Computed values

| compound | symmetry | case | functional | remark | electron band mass [m0] |
|---|---|---|---|---|---|
| rhombohedral Cu2AlInO4 (copper aluminum indium oxide) | R-3m | - | r2SCAN+D3(BJ)-ATM | - | 0.68 |
| Pb5CdSe3Te3 | P3m1 | -1.5% biaxial strain in the (11-20) plane | HSE06 hybrid DFT | doubtful | 0.19 |
| monoclinic ZrMo2O8 (zirconium molybdenum oxide) | C2/m | - | r2SCAN+D3(BJ) | - | 1.01 |
| rhombohedral Bi1 O6 Sb1 Sr2 | R-3 | 8 GPa | N12 | - | 0.50 |
| PbBiAsO5 | P-1 | - | AM05 | - | 0.63 |
| rhombohedral SrPbF6 (strontium lead fluoride) | R-3 | with the lattice vectors of BaPbF6 | DFT (PBEsol) | - | 0.65 |
| SbIn3S6 | P21/m | - | vdW-DF-cx | - | 0.41 |
| triclinic NaAgI6 (sodium silver iodide) | P-1 | (001) biaxial strain, ε = +0.75% | HSE06 hybrid DFT | - | 1.23 |